Computed values

reaction MoOCl4(g) + 2 CH3OH(g) → Mo(s) + 2 HCHO(g) + 1/2 O2(g) + 4 HCl(g) / ωB97M-V with measured sublimation enthalpies (remark: this method missed its lab check) / Δ_rH(298 K): 3.21 eV
reaction Ru(chd)(CO)3* → Ru(CO)3* + chd* on Ru(0001) precovered with 5.0 O per nm², 1.59 nm² cell, chd: 1,3-cyclohexadiene / r²SCAN+rVV10//rev-vdW-DF2 (remark: the same calculation in rev-vdW-DF2 missed its lab check on clean surfaces' barriers; the path may rise further; any barrier to entering the layer is left out; only an estimate, as no saddle converged) / E_TS relative to the gas-phase reactant: -0.37 eV
β-ZrF₄(100) slab, ligand transfer F* + AlCl(CH3)2 → Cl* + AlF(CH3)2, which hands Cl to a top Zr atom (originally bonded to 6 F; already with 1 Cl in place of as many F), periodic surface cell, 1.54 nm² in area / HSE06-D3(BJ)//r²SCAN+rVV10 (remark: r2SCAN+rVV10 missed its lab check on barriers; a higher saddle may lie on the way; a lower path may exist) / intrinsic activation energy (relative to the adsorbed reactant): 0.64 eV / transition state energy with respect to the separated reactants: -1.06 eV / E_a,rev (from the adsorbed products): 0.54 eV / effective barrier including desorption, defined as the largest rise from any state to a later state: 2.12 eV
electron-attachment-induced fragmentation of vapor-phase ZrCl₂Br₂ into ZrClBr₂⁻ and neutral Cl / B2GP-PLYP-D3(BJ)//ωB97X-D3(BJ) (remark: not checked against measurements; a ground state's spin is unsure) / thermodynamic threshold (T = 0 K): 3.56 eV
cyclic C(CCH₂)CCHCHCH adsorbed on Si-terminated NiSi₂(111) / optB88-vdW//rev-vdW-DF2 (remark: the same calculation in rev-vdW-DF2 missed its lab check) / ΔE_form (ref. CH₄(g) and H₂(g)): 8.35 eV
(0001) face of beta-Si₃N₄ carrying 6.0 NH₂ sites and 6.0 NH sites per nm², band of the antisymmetric N-H stretch of NH2 bonded to Si (one mode per cell) at the reacting site before the step N-MoF5* + N2H4 → N-MoF4(NHNH2)* + HF (earlier: MoF6 binds at N-H and loses F as HF; one surface proton had also moved), computational cell 1.5 nm² in area / rev-vdW-DF2 (remark: such values missed their lab check in r2SCAN+rVV10) / harmonic wavenumber: 3485 cm-1
B1 hafnium(IV) carbide / rev-vdW-DF2 / shortest C-C interatomic distance: 3.277 Å / shortest C-Hf interatomic distance: 2.317 Å / shortest Hf-Hf interatomic distance: 3.277 Å
Cl substituting for Ru at the Σ7 (321)[-111] symmetric tilt grain boundary in CsCl-type RuAl, substituting on the most open Ru site, one solute atom per 1.00 nm² / r²SCAN (remark: not checked against measurements) / E_seg relative to a substitutional site in bulk RuAl (negative if bound): -1.64 eV
SiMe3(OH) adsorbed on bare α-Al2O3(0001), coverage 0.73 per nm², reacted: split into SiC2H7O (on Al and O) and CH3 (on Al), 1 Si-C bond opened / rev-vdW-DF2//r²SCAN+rVV10 (remark: not checked against measurements; other products may be lower) / reactive adsorption energy from the gas (negative if exothermic): -1.83 eV
gaseous PdCl, name: palladium monochloride / r²SCAN-D4//ωB97X-D3(BJ) (remark: not checked against measurements) / vertical ionisation energy (VIE): 9.58 eV / adiabatic ionization potential: 9.54 eV / EA (vertical): 2.01 eV / AEA: 2.00 eV / vertical detachment energy (VDE) of the anion: 2.05 eV
indium monophosphide (InP), (V_In–V_P) defect complex, charge -1, spin 1/2, about C3v symmetry, nucleus: P with 4 In at 2.53 to 2.58 Å, 2.53 Å from the atom with the most spin, mean of 3 alike / HSE06 (remark: this charge is never the stable one) / Voronoi spin population of the atom: 0.033 electrons / s-projected spin magnetization within the atom's PAW sphere: 0.002 electrons / p-orbital spin population in the atom's PAW sphere: 0.014 electrons / integrated d spin density inside the atomic PAW sphere: 0.001 electrons
pristine (100) surface of TiN, reaction Ru(EtCp)2 → C14H17Ru* + H* (by C-H scission, on the surface's metal atoms; Ru(EtCp)2 = bis(ethylcyclopentadienyl)ruthenium) at a full inhibitor layer of butanethiol (bound by BuSH → C4H9S* + ½ H2; 5.6 per nm²), 1.78 nm² of surface per supercell / rev-vdW-DF2//r²SCAN+rVV10 (remark: not checked against measurements; from a constrained structure, not a true saddle; its electronic state is in doubt; the inhibitors move aside, over an unknown barrier; the reference layer relaxed to a lower form) / E_a from the adsorbed state: 4.35 eV
the reaction AlHCl2* → AlCl2* + H* on Al/Ir-terminated IrAl(110) / harmonic transition-state theory on rev-vdW-DF2 (remark: this method missed its lab check on barriers; a bond is so stretched that an adsorbate may be little more than its pieces) / log10 of the forward rate constant in s⁻¹ at 200 °C: 11.8 / log10 of the forward rate constant in s⁻¹ at 300 °C: 12.0 / log10 of the forward rate constant in s⁻¹ at 400 °C: 12.2
hydroxylated m-ZrO₂(1̄11) with 4.5 × 10¹⁴ bridging OH/cm², reaction O-H* + Hf(MeCp)2Me(OMe) → O-Hf(MeCp)2(OMe)* + CH4 (Hf(MeCp)2Me(OMe) = methoxo(methyl)bis(methylcyclopentadienyl)hafnium), 1.33 nm² of surface per supercell / r²SCAN+rVV10 (remark: other bonds change too) / Bader partial charge on the reacting O atom in the transition-state structure: -1.28 e / Bader partial charge on the reacting H atom in the transition-state structure: 0.48 e / Bader partial charge on the reacting Hf atom in the transition-state structure: 2.37 e / Bader partial charge on the reacting C atom in the transition-state structure: -0.42 e
clean (001) surface of C54-type TiSi₂, MoO2Cl2 adsorbed on a full inhibitor layer of aniline (bound by aniline → C6H6N* + H*; 4.5 per nm²), less one molecule per cell,, 1.57 nm² of surface per supercell / transition-state theory on r²SCAN+rVV10 (remark: not checked against measurements; the slab has a lower form; with estimated vibrations) / Arrhenius parameter E_a of molecular desorption at 400 °C: 1.01 eV / log10 of the pre-exponential factor for molecular desorption in s⁻¹ at 400 °C: 19.2 / common logarithm of k_des in s⁻¹ for the molecularly adsorbed species leaving intact at 250 °C: 9.5 / common logarithm of k_des in s⁻¹ for the molecularly adsorbed species leaving intact at 400 °C: 11.7 / common logarithm of k_des in s⁻¹ for the molecularly adsorbed species leaving intact at 550 °C: 13.0
bare Ru(0001) against SiOCH (modelled by methylated amorphous SiO₂ with 2.8 Si-CH₃ and 1.4 OH per nm²), initial uptake of tricarbonyl(2,3-dimethylbutadiene)ruthenium after the inhibitor aniline (100 Pa; a layer with a one-molecule gap in each cell wherever it stays), precursor partial pressure 10 Pa / transition-state theory on optB88-vdW//r²SCAN+rVV10 (no better than guessing on published processes) (remark: r2SCAN+rVV10 missed its lab check on sticking probabilities; first steps on ideal surfaces, not a film's selectivity; one patch of a glass that a learned potential made; the limits are for a further step that takes 1 s or no time; the slab may have a lower form; this approach missed its lab check on selectivity; uptake on Ru(0001) may be too high; uptake on SiOCH is rough) / lower bound on log10 of the ratio of uptake rates, Ru(0001) to SiOCH, at 250 °C: 9.7 / lower bound on log10 of the ratio of uptake rates, Ru(0001) to SiOCH, at 350 °C: 9.2 / orders of magnitude by which uptake on Ru(0001) is faster than on SiOCH at 250 °C, upper limit: 11.5 / orders of magnitude by which uptake on Ru(0001) is faster than on SiOCH at 350 °C, upper limit: 11.7
dipolar dissociation (DD) channel e⁻ + SnH₃(SH) → [SH]⁻ + [SnH₃]⁺ + e⁻ (gas phase) / r²SCAN-D4//ωB97X-D3(BJ) (remark: not checked against measurements) / thermodynamic threshold (T = 0 K): 8.54 eV
monoclinic hafnium(IV) oxide, Cr_Hf center, charge +2, spin 1, about C1 symmetry, nucleus: Hf with 7 O at 2.03 to 2.24 Å, 3.08 Å from the atom with the most spin / r²SCAN on HSE06 geometries (remark: hardly checked against measurements for such a metal; a lower, rearranged state exists; the isotropic part lacks core polarization) / A_iso(¹⁷⁷Hf): 19.2 MHz / b(¹⁷⁷Hf) in A∥ = a + 2b: 1.06 MHz
gaseous GaMe(NEt2), name: (diethylamido)(methyl)gallium / binary-encounter-Bethe (BEB) theory on Hartree-Fock orbitals with an ωB97M-V threshold (remark: not checked against measurements) / Maxwell-averaged electron ionisation rate coefficient ⟨σv⟩ at T_e = 2 eV: 8.1e-16 m³/s / Maxwell-averaged electron ionisation rate coefficient ⟨σv⟩ at T_e = 3 eV: 4.8e-15 m³/s / Maxwell-averaged electron ionisation rate coefficient ⟨σv⟩ at T_e = 5 eV: 2.7e-14 m³/s / Maxwell-averaged electron ionisation rate coefficient ⟨σv⟩ at T_e = 10 eV: 1.3e-13 m³/s
interstitial O in amorphous InGaZnO4 of low density (4.75 g/cm³), at a site where it rests at charge 0 as a peroxide ion, with O bonded to Ga at 1.91 Å, In at 2.21 Å, and O bonded to Zn at 2.06 Å, In at 2.22 Å / DD-PBE0 (remark: a learned potential made the glass; not checked against measurements, and a related check on crystals missed; a single hole may be bound too weakly; one site in one model; a lower form of another sort isn't counted) / effective electron–electron correlation energy U: -0.55 eV
W-for-Al substitution at the (112)[11̄0] symmetric tilt grain boundary in the θ phase CuAl₂, 0.83 nm² per solute atom / r²SCAN (remark: not checked against measurements; the fracture surfaces are metastable) / ΔW_sep per solute atom (Rice-Wang), solute at the most stable site of either fracture surface, negative for embrittlement: 0.17 eV / change in work of separation per area, solute in the most favourable surface site on either side of the fracture: 0.03 J/m² / segregation energy at the free surface for the solute in its preferred site on either fracture surface, zero at a substitutional site in bulk CuAl₂ (negative = segregates): -0.48 eV
amorphous In-Zn oxide (In:Zn = 1:1), In atom (bonded to 6 O; 3.12 Å from the defect) at interstitial H (charge -1; as H on metal; nearest metals Zn at 1.7 Å, Zn at 1.8 Å, In at 2.8 Å, Zn at 2.9 Å and Zn at 3.1 Å) / r²SCAN (remark: not checked against measurements; a learned potential made the glass; usually not the lowest form at this charge; without the cell's charged background, about 0.2 eV higher per unit of positive charge; with the core hole its sign may differ) / ΔE_B(In 1s, initial state) with respect to the pristine-film In average: -0.26 eV / initial-state chemical shift of the In 1s XPS binding energy from the same atom's defect-free value: 0.00 eV
gas-phase dissociation Si(vinyl)F3⁺ → SiF3⁺ + C2H3 / ωB97M-V//ωB97X-D3(BJ) (remark: not checked against measurements) / energy of dissociation at 0 K: 3.14 eV
magnesium monoxide (MgO), Na–vacancy pair moving on the Mg sublattice, path: the lowest for long-range travel, charge -3 / GGA-PBEsol (remark: the pair may not be bound; a rival form or path lies close; not checked against measurements) / lowest principal value of the migration dipole tensor, P_saddle − ⟨P_ground⟩ with the ground state averaged over its orientations (positive when it dilates the lattice): -1.8 eV / second-largest eigenvalue of the migration dipole tensor P_sad − ⟨P_gs⟩, ground state averaged over its orientations, positive sign for dilation: -1.7 eV / max. principal value of the migration dipole tensor, transition state minus orientational average of the ground state (> 0 for expansion): 15.0 eV
SiF3 adsorbed on α-cristobalite SiO2(101) with 4.9 single silanols per nm², coverage 0.61 per nm², intact / RPBE-D3//r²SCAN+rVV10 (remark: the same calculation in r2SCAN+rVV10 missed its lab check; at best metastable, as a reacted form is lower in r2SCAN+rVV10) / adsorption energy E_ads (negative = exothermic): -0.24 eV
amorphous In-Zn oxide (In:Zn = 1:5), O atom (bonded to 4 Zn at 1.92 to 2.02 Å) (the lower in coupling of 2 such), defect-free, quenched sample 2 / LAK on r²SCAN geometries (remark: such values missed their lab check; a learned potential made the glass) / ¹⁷O C_Q: -2.47 MHz
perovskite SrHfO3 with 1 N for O and 1 F for O in 8 formula units, lowest arrangement found, stress-free, space group P1, pseudocubic axes a ≤ b ≤ c / GGA-PBEsol (remark: the same calculation in PBEsol on the r2SCAN+rVV10 structure missed its lab check) / optical dielectric constant ε_opt (E ∥ a): 4.42 / relative permittivity at optical frequencies for E ∥ b: 4.45 / optical permittivity ε_∞ along c: 4.49
amorphous indium-zinc oxide (5:1 In:Zn), O atom (bonded to 3 In; 2.75 Å from the defect) at interstitial H (charge +1; as a hydroxyl; nearest metals In at 2.4 Å, In at 2.5 Å, In at 2.6 Å, In at 2.8 Å and In at 3.3 Å) / HSE06 on r²SCAN geometries (remark: such values missed their lab check; a learned potential made the glass) / ¹⁷O C_Q: 5.57 MHz
1,3-dimethylimidazol-2-ylidene adsorbed on Si(100)-(2×1), with one OH and one H on each dimer, and every OH on the same side of the row, not dissociated, surface concentration 0.85E14 cm-2 / r²SCAN+rVV10 (remark: at best metastable, as a reacted form is lower in r2SCAN+rVV10) / net Bader charge of the adsorbate: 0.14 e / adsorbate-induced shift of the vacuum level: -1.22 eV
GaMe3 adsorbed on GaN(0001), with OH on three in four of the top Ga atoms and H2O on the rest, not dissociated, surface concentration 0.95E14 cm-2 / r²SCAN+rVV10 (remark: the slab has an unscreened polarization field; the surface is metastable, as it has a lower form; a bond of the surface opens) / substrate deformation energy E_def,sub: 0.18 eV / deformation energy of the adsorbate: 0.26 eV / E_int between the deformed adsorbate and surface: -1.31 eV / nonlocal correlation contribution to the adsorption energy (dispersion): -0.35 eV
the aqueous cleavage of the W-O bond of WO2(OH)-OWO2OH (a cluster model of WO3) by HF2⁻, 3 further explicit waters, etchant at 1 mol/L, an alternative to the lowest path found, a path on which the metal first binds the new group / LC-ωPBE-D3(BJ)/SMD//B3LYP-D4 (remark: this method missed its lab check; the metal has fewer neighbors than in many solids, so may react far more easily than its film; the metal may hold too few waters; ωB97M-V's barriers on metals are below measured ones; forms with a further bridge, which can be much lower, were left out) / effective activation Gibbs energy at 25 °C (maximum rise above the lowest preceding minimum, reactants included): 41.0 kJ mol⁻¹
zinc-blende SiGe, (V_Ge–V_Si) defect complex, an ordered alloy, charge -1, spin 1/2, about C1 symmetry, nucleus: Si with 4 Ge at 2.39 to 2.43 Å, 5.88 Å from the atom with the most spin / r²SCAN on HSE06 geometries (remark: the ground state is unsure; sensitive to the k-mesh) / Voronoi spin population of the atom: 0.056 electrons